{"formula": "Hf3Se8Ti", "case": "atomically thin sheet, +0.5% uniaxial strain in its plane, at right angles to a shortest lattice vector", "xc": "DFT (PBE)", "calculated electronic band gap [eV]": 0.2}